compound & space group & case & method & result \\
\hline
Ca2LaYAl4Si4 & #12 & - & DFT-HSE06 & computed band gap Eg 0.00 eV \\
Mg2IrAl3 & #166 & H(i)^{0}, 24-site supercell & MS-PBEl & N(E) within ~0.4 eV of EF 0.334 states/eV per atom \\